Calculated properties

When Li3CaLuSiN4 (space group C2/m) is calculated with r²SCAN, the crystal density is 4.94 g/cm^3 and the crystal binding energy relative to isolated atoms is 4.70 eV atom⁻¹.
We ran r2SCAN+rVV10 on HgIn2SnP4 (space group No. 121) and found that its crystal density is 5.52 g/cm^3 and its crystal binding energy relative to isolated atoms is 3.14 eV atom⁻¹.
We ran r²SCAN on Co2CrAl (space group No. 225) and found that its crystal density is 7.19 g/cm^3, its crystal binding energy relative to isolated atoms is 4.33 eV atom⁻¹ and its density of states at the Fermi energy is 0.534 per eV per atom.
Measurements on FeVO4 (phase not stated) find a density of 3.65 g/cm³ (crystalline phase). When FeVO4 (space group P-43m) is calculated with r²SCAN, the crystal density is 4.00 g/cm^3, the signed distance to the hull of all other phases (positive above) is 108 meV atom⁻¹ and the crystal binding energy relative to isolated atoms is 5.51 eV atom⁻¹.
When Sc2CoNi2Si (space group No. 63) is calculated with r²SCAN, the crystal density is 6.05 g/cm^3, the signed distance to the hull of all other phases (positive above) is 15 meV atom⁻¹, the crystal binding energy relative to isolated atoms is 5.10 eV atom⁻¹ and the density of states at the Fermi energy is 0.57 per eV per atom.
When lutetium oxyhydride (space group No. 216) is calculated with r²SCAN, the crystal density is 9.38 g/cm^3, the signed distance to the hull of all other phases (positive above) is -21 meV atom⁻¹ and the crystal binding energy relative to isolated atoms is 5.64 eV atom⁻¹.
We ran r²SCAN on BiAsO3 (space group P21/c) and found that its crystal density is 7.05 g/cm^3, its signed distance to the hull of all other phases (positive above) is -53 meV atom⁻¹ and its crystal binding energy relative to isolated atoms is 4.08 eV atom⁻¹.
When spinel manganese thiochromite is calculated with r²SCAN, the crystal density is 3.70 g/cm^3, the signed distance to the hull of all other phases (positive above) is -26 meV atom⁻¹ and the crystal binding energy relative to isolated atoms is 4.25 eV atom⁻¹.
When CrNb2SiO10 (space group No. 81) is calculated with r2SCAN+rVV10, the crystal density is 4.11 g/cm^3, the signed distance to the hull of all other phases (positive above) is 44 meV atom⁻¹ and the crystal binding energy relative to isolated atoms is 6.18 eV atom⁻¹.
We ran r²SCAN on ordered Ge0.5Si0.5O2 (space group No. 5) and found that its crystal density is 3.49 g/cm^3, its signed distance to the hull of all other phases (positive above) is 46 meV atom⁻¹ and its crystal binding energy relative to isolated atoms is 5.69 eV atom⁻¹.
We ran r2SCAN+rVV10 on TiSi6(BH4)4F24 (space group No. 23) and found that its crystal density is 1.89 g/cm^3, its signed distance to the hull of all other phases (positive above) is 29 meV atom⁻¹ and its crystal binding energy relative to isolated atoms is 4.33 eV atom⁻¹.
We ran r²SCAN on Na2Mg2Hf4AgCdB10 (space group No. 156) and found that its crystal density is 7.22 g/cm^3, its signed distance to the hull of all other phases (positive above) is 56 meV atom⁻¹, its crystal binding energy relative to isolated atoms is 5.49 eV atom⁻¹ and its density of states at the Fermi energy is 0.14 per eV per atom.